Calculated properties

With r2SCAN, we obtain for the Mg_Hf–Si_Hf center in o-hafnium(IV) oxide (No. 29) (charge -3, C1 symmetry, local vibrational mode: the highest of 2, mainly a stretch of O-Si) (remark: its lab check passed, but had no case like this) a harmonic wavenumber of 840 cm-1, a harmonic wavenumber (³⁰Si in place of ²⁸Si at the defect's Si) of 834 cm-1 and a harmonic wavenumber (¹⁸O in place of ¹⁶O at an O 1.67 Å from the defect's Si) of 811 cm-1.
Calculations on gaseous RhCp(CO)(PMe3) (name: carbonyl(cyclopentadienyl)(trimethylphosphine)rhodium) with G0W0@ωB97X-D3(BJ)//ωB97X-D3(BJ) (remark: not checked against measurements) yield a binding energy of occupied level 25 (counted from the highest, with levels of like energy grouped) of 22.7 eV, a binding energy of occupied level 26 (counted from the highest, with levels of like energy grouped) of 24.6 eV, a binding energy of occupied level 27 (counted from the highest, with levels of like energy grouped) of 26.6 eV and a binding energy of occupied level 28 (counted from the highest, with levels of like energy grouped) of 33.1 eV.
With ωB97M-V/SMD//B3LYP-D4, we obtain for the first intermediate in the aqueous cleavage of the Ge-O bond of Ge(OH)3-OH by HF (3 further explicit waters, etchant at 1 mol/L, associative path; at this point: adduct) a Ge-O Wiberg bond order (bond to the leaving group) of 0.56.
With r2SCAN+rVV10//rev-vdW-DF2, we obtain for solid Cr(C8H11N)(CO)3 (C8H11N has SMILES CN(C)c1ccccc1) (P-1 molecular crystal with 4 formula units in the primitive unit cell) (remark: the same calculation in rev-vdW-DF2 missed its lab check on differences between like compounds) a static sublimation energy (no vibrations) of 129.7 kJ/mol and a sublimation enthalpy at 298 K of 123.5 kJ/mol.
Calculations on interstitial O in the near-interface region of the Al2SiO5/GaN(0001) system (5.4 Å into the GaN from interface 2, the N face, (000-1), of GaN against Al2SiO5, bonded to 4 Ga at charge +2, bonded to 3 Ga at charge -2) with HSE06 (remark: one site in one model; includes a wider rearrangement of the stack; the defect moves or rebonds away from this site; this method missed its lab check) yield a vertical level above valence band of GaN (charge +1 to +2) of 0.50 eV, a relaxation energy after the vertical transition (charge +1 to +2) of 1.00 eV and a mass-weighted displacement ΔQ between the charge states (+2/+1) of 2.7 amu^½ Å.
Calculations on the point defect B_i in cubic diamond (carbon) (q = +1) with r2SCAN + T-matrix (remark: not checked against measurements) yield a lowest resonant phonon-scattering frequency (sharp or broad, from the scattering phase shifts) of 8.8 THz.
With RPBE, we obtain for diffusion of the interstitial B along the Σ9 (221)[1-10] symmetric tilt grain boundary in CsCl-type NiAl (remark: not checked against measurements; some host atoms leave their sites in the lowest form) a migration barrier (along [1-10]) of 0.64 eV, a migration barrier (along [11-4]) of 1.02 eV, a migration barrier in the easiest direction minus the bulk's of 0.47 eV and a migration barrier in the easiest direction minus the bulk's, plus the segregation energy of -1.19 eV.
With HISS, we obtain for silicon on the carbon site near the interface of SiO2 with the polar faces of 4H-SiC (model 3) (5.8 Å from interface 2 toward the 4H-SiC bulk, C face (000-1) of 4H-SiC in contact with SiO2, Si-coordinated site, CN = 4) (remark: one site in one model; the same calculation in HSE06 missed its lab check) a transition level above valence band of 4H-SiC (+1/0) of 0.47 eV.
Calculations on an O atom (bonded to 3 Ga; to 4 Ga without the defect; 2.82 Å from the defect) at interstitial H (charge +1; as a hydroxyl; nearest metals Ga at 2.3 Å, Ga at 2.4 Å, Ga at 2.7 Å, Ga at 2.7 Å and Ga at 3.0 Å) in amorphous Ga2O3 with r2SCAN (remark: not checked against measurements; a learned potential made the glass; without the cell's charged background, about 0.2 eV higher per unit of positive charge; with the core hole its sign may differ) yield an initial-state O 1s binding-energy shift (relative to its element's mean in the defect-free film) of 0.20 eV and an initial-state O 1s binding-energy shift (relative to the same atom without the defect) of 0.32 eV.
With ωB97M-V//ωB97X-D3(BJ), we obtain for gaseous LaH(OiPr)2 (name: hydridodiisopropoxolanthanum) a change in the cation's energy on relaxing from the neutral's geometry (the cation is rearranged) of -1.70 eV and a change in the anion's energy on relaxing from the neutral's geometry of -0.04 eV.
With optB88-vdW//rev-vdW-DF2, we obtain for Al(CH3)2Cl adsorbed on Al-terminated Al3Ti(110) precovered with 8.6 Br per nm² (1.4 nm² cell) (remark: the same calculation in rev-vdW-DF2 missed its lab check on clean surfaces; the surface itself rearranges; the layer rearranges into a lower form than its reference; an adsorbate has partly split; an adsorbed state may be short-lived; may include a further rebuilding of the surface; it binds differently on the clean surface) a change in adsorption energy from the clean surface (positive if weaker) of 0.63 eV.
Calculations on the gas-phase protolysis MgCp2 + HCl → MgCpCl + CpH with transition-state theory with Eckart tunneling on PBE0-D3(BJ)//ωB97X-D3(BJ) (remark: the same calculation in ωB97M-V missed its lab check on rates; a lower saddle may exist) yield a log10 of the rate constant in cm³ molecule⁻¹ s⁻¹ (100 °C, high-pressure limit) of -14.5, a log10 of the rate constant in cm³ molecule⁻¹ s⁻¹ (200 °C, high-pressure limit) of -14.0, a log10 of the rate constant in cm³ molecule⁻¹ s⁻¹ (300 °C, high-pressure limit) of -13.7 and a log10 of the rate constant in cm³ molecule⁻¹ s⁻¹ (400 °C, high-pressure limit) of -13.4.
With r2SCAN+rVV10, we obtain for the etch step (*P)2(*PCl)GaCl → the surface without it + GaCl(g) (GaCl leaving; once the site has reacted with 1 Cl2) on clean GaP(110) slab (1.25 nm² surface cell) (remark: not checked against measurements; it's only for a move to another site) a reaction energy (to the adsorbed products, before desorption) of 1.89 eV.
Calculations on the etch step (*Ge)2SiCl2 → the surface without it + SiCl2(g) (SiCl2 leaving; once the site has reacted with 1 HCl) on Si0.5Ge0.5(100)-(2×1), with one Cl on each dimer atom (at the Si that starts bonded to Cl at 2.05, Cl at 2.07, Ge at 2.40 and Ge at 2.41 Å, whose 2.41 Å bond breaks, whose 2.40 Å bond breaks, 1.22 nm² cell) with r2SCAN+rVV10 (remark: includes the strain of a crowded layer; one random arrangement of the alloy) yield a change in the cell's outward dipole (after the step, with any gaseous product gone, from the surface before the step) of 0.03 e Å.
With r2SCAN, we obtain for Si3Ge (P-4m2) with Sb on 0.521% of the Si sites (1.9×10²⁰ cm⁻³) (ordered alloy, periodic array of neutral dopants, site beside 2 Si and 2 Ge, at the undoped r2SCAN lattice, site symmetry mm2, no spin-orbit coupling) (remark: not checked against measurements; another form is close in energy, and other methods may prefer it; the sampled k-points may miss some valleys) a Fermi level above the conduction band edge of 0.225 eV.
Calculations on diffusion of the pair of substitutional Cl and a vacancy on Si sites along the (101) twin boundary in MnP-type NiSi with PBEsol (remark: not checked against measurements) yield a segregation energy from the same defect in bulk NiSi (negative if bound) of -0.73 eV.
With ωB97M-V//r2SCAN+rVV10, we obtain for the reaction Si* + F* + CF3COOH(g) → Si(CF3COO)* + HF(g) at a top Si atom (originally bonded to 3 N and 1 F) on β-Si3N4(0001) with 6.0 F and 6.0 NH per nm² (1.50 nm² cell) (remark: not checked against measurements) a reaction energy of the ligand's uptake of 0.37 eV.
Calculations on the reaction Ni(CH2CHCH2)(Cp)* → Ni(CH2CCH2)(Cp)* + H* on Si-terminated NiSi2(111) precovered with 5.2 CH2CHCH2 per nm² (1.15 nm² cell) with r2SCAN+rVV10//rev-vdW-DF2 (remark: the same calculation in rev-vdW-DF2 missed its lab check on clean surfaces' barriers; the layer has a lower arrangement that the search missed; the surface itself rearranges; counts from the reactant's rearranged layer; the top may be too high, as its layer is in a higher form than the reactant's; the search may have missed a lower arrangement of the layer) yield an energy of the transition state relative to the gas-phase reactant of 1.83 eV.
With r2SCAN+rVV10, we obtain for monoclinic (P21/c) Hf0.5Zr0.5O2 with Y on 6.25% of the cation sites and H on 3.12% of the anion sites (stress-free, one quasi-random Hf15Zr15Y2O62H2 cell) (remark: not checked against measurements) an energy relative to the polar Pca21 phase of -30.6 meV per formula unit.
With HSE06, we obtain for an O dangling bond (backed by one Si) with added CH3 near the interface of SiO2 on Si0.75Ge0.25(001) strained to Si (5.4 Å deep in a-SiO2, measured from interface 1) (remark: one site in one model) a net spin moment (charge state 0) of 0.00 μB.
Calculations on osmium impurity atoms dissolved in metallic silver (Ag) (No. 225) with PBEsol on r2SCAN geometries (remark: the same calculation in r2SCAN missed its lab check on differences between solutes) yield an equilibrium activation energy of diffusion by vacancies, from its most stable site of 2.65 eV.
Calculations on the point defect Si_Os in OsAl (No. 221) (rich limits from the elemental reference phases or the onset of spontaneous vacancy formation, neglecting secondary compound phases) with optB86b-vdW on r2SCAN geometries (remark: not checked against measurements) yield a solution energy (Os-rich, Si from bulk Si) of 0.72 eV and a solution energy (Al-rich, Si from bulk Si) of -0.02 eV.
With LC-ωPBE-D3(BJ)/SMD//B3LYP-D4, we obtain for the aqueous Si-Si bond oxidation reaction Si(SiH3)F2-SiH3 + H2O2 (cluster model of silicon) (with 1 more explicit water and 1 M etchant, oxidation over multiple steps) (remark: this method missed its lab check; a structure keeps a stray imaginary mode) a Gibbs energy of the third transition state relative to the separated reactants (Si-O forms, Si-Si breaks, O-O breaks and H transfer, 25 °C) of 87.2 kJ/mol.
With r2SCAN-D4//ωB97X-D3(BJ), we obtain for the gas-phase oxidative addition of H2 to RhH(PF3)3 to form RhH3(PF3)3 (remark: the same calculation in ωB97M-V missed its lab check on activation energies; DFT didn't confirm the whole path) a transition-state enthalpy at 298 K (relative to the separated reactants, singlet path, step 2 of 2) of -40.7 kJ/mol.
With DD-RSH-CAM, we obtain for the point defect Ta_i in 2H-molybdenum(IV) telluride (No. 194) (remark: a lower state may be missing; not converged with the cell's size; spin-orbit coupling matters here, and is left out; less sure for a partly filled d or f shell; this method missed its lab check) a transition level above valence band (+1/0) of 0.28 eV, a transition level below conduction band (+1/0) of 0.86 eV, a transition level above valence band (0/-1) of 0.69 eV and a transition level below conduction band (0/-1) of 0.45 eV.
Calculations on a TiN(111)(N-terminated)/ZrO2(001)/TiN(111)(N-terminated) supercell in short circuit, with ZrO2 in the monoclinic P21/c phase (8 cation planes thick, clamped to the polar phase's lattice, twofold axis a along the polar phase's long axis, rock-salt TiN strained to fit the film, abrupt single-domain model) with LDA on r2SCAN+rVV10 geometries (remark: not checked against measurements; the film didn't stay uniform, so its phase and any polarization are only the starting ones; an electrode reconstructed; an electrode reconstructed in the reference capacitor) yield an energy relative to the same capacitor with a polar film of -5 meV per formula unit.
Calculations on the oxidation of the Si-C linkage of Si(OH)F2-CH2SiH3 (a SiC or SiCO cluster model) by H2SO5 in aqueous solution (multi-step oxidation pathway, 3 extra explicit waters, 1 mol L⁻¹ pre-associated etchant) with B3LYP-D4/C-PCM (remark: this method missed its lab check) yield a Gibbs energy rise at 25 °C (between the two points that set ωB97M-V's barrier) of 115.4 kJ/mol.
With LAK on r2SCAN geometries, we obtain for a Zn atom (bonded to 4 O; 3.98 Å from the defect) at interstitial H (charge +1; as a hydroxyl; nearest metals Zn at 2.3 Å, Ga at 2.4 Å, Zn at 2.5 Å, Ga at 2.6 Å and Zn at 3.1 Å) in amorphous indium gallium zinc oxide with an atomic ratio of In:Ga:Zn = 1:1:4 (remark: such values missed their lab check; a learned potential made the glass; includes a lasting rearrangement of the glass) a quadrupole coupling C_Q of ⁶⁷Zn of 14.6 MHz.
With r2SCAN+rVV10, we obtain for a 4-atom Co nanocluster on the clean surface of hexagonal La2O3, (0001) orientation (lowest-lying isomer found, unreacted with the support) (remark: this method missed its lab check) a binding energy per atom against isolated adatoms (positive if bound) of 1.21 eV, an energy to detach one atom as an isolated adatom of 1.50 eV, a binding energy per atom against free atoms (positive if bound) of 2.97 eV and an energy to split into adsorbed clusters of 2 and 2 atoms of 2.13 eV.
With r2SCAN, we obtain for an O atom (bonded to 4 In; 3.46 Å from the defect) at an O vacancy with one H 4.1 Å away (charge -1; as H on metal; the missing O was bonded to 1 In and 2 Ga; the metals nearest to the vacant site are In at 1.6 Å, In at 1.6 Å, In at 2.9 Å, In at 3.2 Å and Ga at 3.5 Å) in amorphous InGaO_x (In/Ga = 2/1) (remark: not checked against measurements; a learned potential made the glass; metals trap two of the electrons, and in HSE06 such forms are almost never as stable as charge +1; without the cell's charged background, about 0.2 eV higher per unit of positive charge; with the core hole its sign may differ) an initial-state O 1s binding-energy shift (relative to its element's mean in the defect-free film) of -0.15 eV and an initial-state O 1s binding-energy shift (relative to the same atom without the defect) of -0.16 eV.
With harmonic transition-state theory on RPBE//rev-vdW-DF2, we obtain for NiCl2* → NiCl* + Cl* on the Ni-terminated (100) surface of δ-Ni2Si (b < a < c setting) with 7.6 CH3/nm² preadsorbed (surface cell area 1.05 nm²) (remark: the saddle has no imaginary mode on a rigid slab; the layer rearranges into a higher form than its reference, and a lower one may exist; the search may have missed a lower arrangement of the layer; the reactant is unbound in this method, so this means little) a log10 of the forward rate constant in s⁻¹ (200 °C) of 10.5, a log10 of the forward rate constant in s⁻¹ (300 °C) of 10.8 and a log10 of the forward rate constant in s⁻¹ (400 °C) of 11.1.
Calculations on the 40 In atoms in amorphous indium gallium zinc oxide with an atomic ratio of In:Ga:Zn = 5:1:3 (pristine, quenched model 6) with r2SCAN with semicore states (remark: such values missed their lab check, which had only other elements; a learned potential made the glass) yield a mean size of the quadrupole coupling C_Q of ¹¹⁵In (over all) of 213 MHz, a mean size of the quadrupole coupling C_Q of ¹¹⁵In (over the 20 bonded to 5 O) of 234 MHz and a mean size of the quadrupole coupling C_Q of ¹¹⁵In (over the 20 bonded to 6 O) of 191 MHz.